S substituting for one Al atom in the top layer of Al/Ir-terminated IrAl(110), S shifts off the site during geometry optimization; rev-vdW-DF2 (remark: this method missed its lab check on pure metals); substitution energy (S taken from gaseous H2S minus H2, Al returned to solid Al) 1.26 eV; segregation energy (from the like site 4.4 Å deep, negative if this site is favored) -2.81 eV
OH-terminated amorphous SiO2 (4.1 OH nm⁻²), I atom (in a molecule with no bond to the surface; bonded to C; accepting 2 H bonds from O) of intact adsorbed EtI, surface concentration Γ = 0.69 nm⁻²; r2SCAN ΔSCF on r2SCAN+rVV10 geometries (remark: its lab check passed, but had no case like this; one small patch, and a learned potential made the glass; the surface is metastable, as it has a lower form); core-level I 3d5/2 binding energy (from the vacuum level of the adsorbate-free surface, calibrated to one measured line) 626.13 eV